Simulation summary

[transition-state theory on rev-vdW-DF2//r²SCAN+rVV10] non-crystalline Al2O3 with 7.2 surface OH groups per square nanometer, reaction CF3COOH → O2CCF3* + H*, surface cell area 1.11 nm², p = 10 Pa (remark: this method missed its lab check on sticking probabilities; one patch of a glass that a learned potential made; other bonds change too; the slab has a lower form; with estimated vibrations): log10 of the first-order rate constant for reaction of the adsorbed species, in s⁻¹, at 250 °C = 11.6
[transition-state theory on rev-vdW-DF2//r²SCAN+rVV10] amorphous Si3N4 with 4.3 NH2 and 4.3 NH per nm², reaction [C11H19O2]* + Ru(EtCp)2 → EtCp* + [C11H19O2]Ru(EtCp) (Ru(EtCp)2 = bis(ethylcyclopentadienyl)ruthenium) at a full inhibitor layer of 2,2,6,6-tetramethyl-3,5-heptanedione (enol) (bound by Hthd + NH2* → C11H19O2* + NH3; 1.7 per nm²), less one molecule per cell,, 1.16 nm² cell, gas at 10 Pa (remark: not checked against measurements; crowded by its periodic images; from a constrained structure, not a true saddle; its edge-sharing tetrahedra may be unusually reactive; one patch of a glass that a learned potential made; the reference layer relaxed to a lower form; the slab has a lower form; with estimated vibrations): log10 of the first-order rate constant for reaction of the adsorbed species, in s⁻¹, at 250 °C = -55.8
[transition-state theory on optB88-vdW//r²SCAN+rVV10] bare (111) face of copper, reaction [CH3S]* + HfCp(NMe2)3 → NMe2* + [CH3S]Hf(C5H5)(NMe2)2 (HfCp(NMe2)3 = (cyclopentadienyl)tris(dimethylamido)hafnium) at a full inhibitor layer of methanethiol (bound by MeSH → CH3S* + ½ H2; 6.1 per nm²), less one molecule per cell,, surface cell area 1.48 nm², p = 10 Pa (remark: not checked against measurements; with estimated vibrations): log10 of the first-order rate constant for reaction of the adsorbed species, in s⁻¹, at 250 °C = -2.8
[transition-state theory on optB88-vdW//r²SCAN+rVV10] bare (110) face of tungsten, reaction [C2H5S]* + Mo(CO)6 → [C2H5S]Mo(CO)5* + CO at a full inhibitor layer of ethanethiol (bound by EtSH → C2H5S* + ½ H2; 6.1 per nm²), surface cell area 1.48 nm², p = 10 Pa (remark: not checked against measurements; from a constrained structure, not a true saddle; with estimated vibrations): log10 of the first-order rate constant for reaction of the adsorbed species, in s⁻¹, at 250 °C = -33.7
[transition-state theory on ωB97M-V//r²SCAN+rVV10] non-crystalline SiO2 with 4.1 surface OH groups per square nanometer, reaction O-[C2H6ClSi]* + Ru(EtCp)2 → O-Ru(EtCp)* + [C2H6ClSi]EtCp (Ru(EtCp)2 = bis(ethylcyclopentadienyl)ruthenium) at a full inhibitor layer of dichlorodimethylsilane (bound by SiMe2Cl2 + H* → SiC2H6Cl* + HCl; 2.8 per nm²), surface cell area 1.45 nm², p = 10 Pa (remark: not checked against measurements; from a constrained structure, not a true saddle; one patch of a glass that a learned potential made; the slab has a lower form; with estimated vibrations): log10 of the first-order rate constant for reaction of the adsorbed species, in s⁻¹, at 250 °C = -38.0
[transition-state theory on rev-vdW-DF2//r²SCAN+rVV10] amorphous HfO2 with 6.7 OH per nm², reaction O-H* + HfCp(NMe2)3 → O-Hf(NMe2)3* + CpH (HfCp(NMe2)3 = (cyclopentadienyl)tris(dimethylamido)hafnium), 1.19 nm² cell, gas at 10 Pa (remark: this method missed its lab check on sticking probabilities; a higher saddle may lie on the way; crowded by its periodic images; includes a rearrangement of the surface; one patch of a glass that a learned potential made; other bonds change too; with estimated vibrations): log10 of the first-order rate constant for reaction of the adsorbed species, in s⁻¹, at 250 °C = 3.4
[transition-state theory on optB88-vdW//r²SCAN+rVV10] bare (0001) face of ruthenium, reaction [C4H9S]* + Hf(NEtMe)4 → NEtMe* + [C4H9S]Hf(NEtMe)3 (Hf(NEtMe)4 = tetrakis(ethylmethylamido)hafnium) at a full inhibitor layer of butanethiol (bound by BuSH → C4H9S* + ½ H2; 5.7 per nm²), surface cell area 1.57 nm², p = 10 Pa (remark: not checked against measurements; a surface atom is drawn up, over an unknown barrier; an inhibitor lifts off the surface, over an unknown barrier; from a constrained structure, not a true saddle; with estimated vibrations): log10 of the first-order rate constant for reaction of the adsorbed species, in s⁻¹, at 250 °C = -63.0
[transition-state theory on rev-vdW-DF2//r²SCAN+rVV10] bare (110) face of molybdenum, reaction MoO2Cl2 → MoOCl2* + O* at a full inhibitor layer of ethanol (bound by EtOH → C2H5O* + ½ H2; 5.9 per nm²), surface cell area 1.54 nm², p = 10 Pa (remark: not checked against measurements; from a constrained structure, not a true saddle; the adsorbed precursor is ionized, so this holds only at about one per cell; the inhibitors move aside, over an unknown barrier; the rate leaves out the wait in a deeper state, so may be far too fast; the top may be a constrained point on the way into the layer; with estimated vibrations): log10 of the first-order rate constant for reaction of the adsorbed species, in s⁻¹, at 400 °C = 8.8
[transition-state theory on optB88-vdW//r²SCAN+rVV10] clean TiN(100), reaction Ru(EtCp)(dmpd) → Ru(EtCp)* + dmpd* (Ru(EtCp)(dmpd) = (2,4-dimethylpentadienyl)(ethylcyclopentadienyl)ruthenium) at a full inhibitor layer of pyridine (bound by pyridine → C5H4N* + ½ H2; 4.5 per nm²), surface cell area 1.78 nm², p = 10 Pa (remark: not checked against measurements; from a constrained structure, not a true saddle; its electronic state is in doubt; with estimated vibrations): log10 of the first-order rate constant for reaction of the adsorbed species, in s⁻¹, at 250 °C = -72.2
[transition-state theory on HSE06-D3(BJ)//r²SCAN+rVV10] hydroxylated (-111) surface of monoclinic ZrO2, with 4.5 bridging OH groups per nm², reaction [C5H7O2]* + Ru(tmm)(CO)3 → [C5H7O2]Ru(tmm)(CO)2* + CO (Ru(tmm)(CO)3 = tricarbonyl(trimethylenemethane)ruthenium) at a full inhibitor layer of acetylacetone (enol) (bound by Hacac + OH* → C5H7O2* + H2O; 3.0 per nm²), less one molecule per cell,, surface cell area 1.33 nm², p = 10 Pa (remark: not checked against measurements; from a constrained structure, not a true saddle; the reference layer relaxed to a lower form; with estimated vibrations): log10 of the first-order rate constant for reaction of the adsorbed species, in s⁻¹, at 250 °C = -8.9